Calculated properties

Formula & Space group & System & Functional & Remark & Result \\
\hline
4H-silicon carbide & - & pair made of a chlorine substitutional on carbon and a titanium substitutional on silicon, 4H polytype, charge 0, spin 1/2, on the quasi-cubic site of C and the quasi-cubic site of Si, about Cs symmetry, nucleus: C with 4 Si at 1.87 to 1.89 Å, 4.05 Å from the atom with the most spin, mean of 2 alike & HSE06 hybrid DFT & the ground state is unsure & A$_{iso}$(¹³C) 11.9 MHz; anisotropic ¹³C HFC A$_{aniso}$ (A∥ = A$_{iso}$ + 2A_aniso) 0.96 MHz; site spin magnetisation (Voronoi-cell integration) 0.009 electrons; PAW-sphere s spin population of the atom 0.002 electrons; p-orbital spin population in the atom's PAW sphere 0.004 electrons \\
C & Fd-3m & Be on C's site, charge +1, spin 3/2, about Td symmetry, nucleus: C with 4 C at 1.51 to 1.55 Å, 2.53 Å from the atom with the most spin, mean of 12 alike & r²SCAN on HSE06 geometries & in a test radical the isotropic part was over 25% off the all-electron value & A$_{iso}$(¹³C) -1.17 MHz; anisotropic ¹³C HFC A$_{aniso}$ (A∥ = A$_{iso}$ + 2A_aniso) 1.15 MHz \\